First-principles data

Q: What does hybrid DFT (HSE06) give for the lithium–hydrogen complex (Li_{Ga}–Hᵢ) in wurtzite gallium nitride (charge +1, spin 1, about Cs symmetry, nucleus: Ga with 4 N at 1.93 to 1.95 Å, 1.95 Å from the atom with the most spin, mean of 2 alike, the higher in isotropic coupling's size of 2 such) (remark: the isotropic part lacks core polarization)?
A: The ⁶⁹Ga principal hyperfine coupling constant (smallest in magnitude) is -54.6 MHz, the gallium-69 hyperfine parameter along the principal axis of second-strongest coupling is -57.6 MHz and the largest-magnitude principal value of the ⁶⁹Ga hyperfine tensor is -58.1 MHz.